Calculated properties

| formula | space group | system | method | remark | result | measured |
|---|---|---|---|---|---|---|
| MgCdSSe | Pmc21 | - | PET-OMAD-S+D3(BJ) (machine-learned potential) | - | volume 24.5 Å³/atom | - |
| BaMgSeSO8 | R3 | - | HSE06 | - | hole mass (harmonic mean over directions) 2.831 m_e; energy of mixing from BaMgS2O8 and BaMgSe2O8 in the R-3 structure 4.360 meV/atom | - |
| CdSbP | C2 | - | r²SCAN+SOC | - | electron effective mass 0.23 m_e | - |
| AlCoIr<sub>2</sub> (11-20) surface | P3m1 | t<sub>film</sub> = 8.1 Å | mBEEF | - | density of states within about 0.2 eV of the Fermi level 0.830 states/eV per atom; spin polarisation near the Fermi level -4.83 %; largest spin moment on one atom 1.775 μB | - |
| Al<sub>6</sub>MnSi<sub>2</sub> (10-10) surface | P-62m | t<sub>film</sub> = 11.8 Å | r2SCAN | doubtful | density of states within about 0.2 eV of the Fermi level 0.323 states/eV per atom | - |
| NbO<sub>2</sub> | P-1 | - | r2SCAN | - | lattice constant a 5.118 Å; lattice constant b 5.162 Å; lattice constant c 5.439 Å; density 5.424 g/cm³; mean distance to the nearest neighbour 1.985 Å; shortest distance between two atoms 1.948 Å | NbO2 (I41/a): density 5.9 g/cm³ (X-ray) |
| CaCs<sub>2</sub>I<sub>4</sub> (100) surface | I4/mmm | t<sub>film</sub> = 6.0 Å | HSE06 | - | mean distance to the nearest neighbour 3.297 Å; distance between the film's outermost nuclei 3.903 Å; shortest distance between two atoms 3.035 Å | - |
| BiZnTi<sub>6</sub> | Pm-3 | magnesium-for-bismuth substitution (Mg<sub>Bi</sub>), substituted fraction x = 1/4 | r2SCAN | doubtful: the average over energy may be far from the value at the Fermi level itself, and can even change the other way | density of states within about 0.4 eV of the Fermi level 1.308 states/eV per atom | - |
| Nb<sub>3</sub>Ti<sub>3</sub>Zr | - | (001)-oriented film, ≈15-Å-thick layer with the outermost Zr substituted by Sc, indices in the ordered crystal's lattice basis | optB88-vdW | - | work function 3.32 eV | - |
| ordered Al<sub>0.25</sub>Ga<sub>0.75</sub>O | C2 | - | r2SCAN | doubtful | hole mass (harmonic mean over directions) 0.733 m_e | - |
| CdK<sub>4</sub>Cl<sub>6</sub> | R-3c | - | PBEsol | - | calculated widest gap near the Fermi level 4.035 eV; calculated gap between filled and empty levels 4.035 eV | - |
| PtPd3Ag2 | - | (001) film, about 8 Å thick (on the ordered crystal's own axes), with Cu for the outermost Ag | PBEsol | - | density of states within about 0.2 eV of the Fermi level 1.245 states/eV per atom | - |
| Ga6N5As | Cm | neutral N vacancy (site 4 of 5), 24-atom cell, from the pure elements | r2SCAN | - | formation energy 3.37 eV | - |
| ScOBr | - | 2D sheet | LDA | - | calculated widest gap near the Fermi level 3.059 eV; calculated gap between filled and empty levels 3.059 eV | - |
| Ru<sub>6</sub>ScP<sub>4</sub> | P-6m2 | neutral ruthenium vacancy (V<sub>Ru</sub>) (4-fold site), 33-atom supercell, referenced to the pure elements | AM05 | doubtful: it includes the strain energy of another functional's geometry | formation energy 1.68 eV | - |
| CuLaMg<sub>4</sub> | P-62m | tin-for-magnesium substitution (Sn<sub>Mg</sub>) (next to 2 Cu, 2 La and 8 Mg), substituted fraction x = 1/24 | LDA | - | density of states within about 0.4 eV of the Fermi level 0.538 states/eV per atom | - |